Simulation summary

1. Al on the Hf sublattice paired with a missing O atom at the 180° ferroelectric domain wall on (100) in polar orthorhombic (Pca2₁) HfO2, with the tetragonal pattern reversed and the polar layers in register, charge +1, defect at (0, 0, 0) and (-0.25, -0.25, 0.25) of the non-polar parent's cell, 3-fold O site, one defect per 51 Å² of wall, wall moving with oxygen crossing the cation plane: r2SCAN on r2SCAN+rVV10 geometries (remark: not checked against measurements) domain-wall propagation barrier in the absence of the defect, at equal wall area 0.090 eV
2. La in place of Hf paired with a vacancy of O at the head-to-tail 90° domain wall on (011) in polar orthorhombic (Pca21) HfO2, a twin that exchanges b and c, by the operation (a,c,b), charge +1, defect at (0, 0, 0) and (0.25, -0.25, -0.25) of the non-polar parent's cell, 3-fold O site, one defect per 74 Å² of wall, wall moving with oxygen staying in its cation tetrahedron: r2SCAN+rVV10 (remark: not checked against measurements) domain-wall propagation barrier in the absence of the defect, at equal wall area 0.069 eV
3. Y in place of Hf paired with a vacancy of O at the 180° domain wall on (100) in polar orthorhombic (Pca21) Hf0.5Zr0.5O2, with the tetragonal pattern reversed and the polar layers in register, cations ordered in planes that alternate along c, charge +1, defect at (0, 0, 0) and (-0.25, -0.25, 0.25) of the non-polar parent's cell, 3-fold O site, one defect per 51 Å² of wall, wall moving with oxygen crossing the cation plane: HSE06 on r2SCAN+rVV10 geometries (remark: not checked against measurements) domain-wall propagation barrier in the absence of the defect, at equal wall area 0.106 eV
4. missing O atom at the (010) 180° domain wall of ferroelectric orthorhombic Hf0.5Zr0.5O2 (space group Pca2₁), with the tetragonal pattern reversed and the polar layers in register, which is locally Pbca, cations ordered in planes that alternate along c, charge +1, defect at (0.25, 0.75, 0.25) of the non-polar parent's cell, 3-fold O site, one defect per 53 Å² of wall, wall moving with oxygen crossing the cation plane: LDA on r2SCAN+rVV10 geometries (remark: not checked against measurements) domain-wall propagation barrier in the absence of the defect, at equal wall area 0.766 eV
5. missing O atom at the (010) 180° domain wall of ferroelectric orthorhombic HfO2 (space group Pca2₁), with the tetragonal pattern reversed and the polar layers in register, which is locally Pbca, charge +1, defect at (0.25, 0.75, 0.25) of the non-polar parent's cell, 3-fold O site, one defect per 53 Å² of wall, wall moving with oxygen crossing the cation plane: r2SCAN on r2SCAN+rVV10 geometries (remark: not checked against measurements) domain-wall propagation barrier in the absence of the defect, at equal wall area 0.856 eV
6. Al on the Hf sublattice paired with a missing O atom at the 180° ferroelectric domain wall on (010) in polar orthorhombic (Pca2₁) Hf0.5Zr0.5O2, with the tetragonal pattern kept and the polar layers in register, cations ordered in planes that alternate along c, charge +1, defect at (0, 0, 0) and (0.25, -0.25, 0.25) of the non-polar parent's cell, 3-fold O site, one defect per 53 Å² of wall, wall moving with oxygen staying in its cation tetrahedron: r2SCAN+rVV10 (remark: not checked against measurements) domain-wall propagation barrier in the absence of the defect, at equal wall area 0.141 eV